1. alpha-gallium oxide (R-3c): HSE06 hybrid DFT d(Ga–O) for the 3 closest O atoms 1.92 angstrom, force constant k of the Ga–O stretch (3 nearest O atoms) 6.3 eV/Å², distance from Ga to each of its 4th through 6th closest O neighbors 2.08 angstrom, radial spring constant between gallium and the 4th to 6th closest oxygen atoms 1.1 eV/Å²